GaMg₂AsN₄ [Pmn2₁, No. 31] was studied in HSE06 hybrid DFT, where its lattice thermal conductivity along a at 300 K by the Boltzmann equation in HSE06 equals 68.62 W/(m K), its lattice thermal conductivity along b at 300 K by the Boltzmann equation in HSE06 equals 46.89 W/(m K), its lattice thermal conductivity along c at 300 K by the Boltzmann equation in HSE06 equals 67.76 W/(m K), its free path beyond which half of the heat is carried at 300 K by the Boltzmann equation in HSE06 equals 295.0 nm, its mean lattice thermal conductivity with one isotope of each element at 300 K by the Boltzmann equation in HSE06 equals 63.17 W/(m K) and its share of the heat-carrying phonons' scattering that is by four-phonon collisions at 300 K by the Boltzmann equation in HSE06 equals 2.0 %.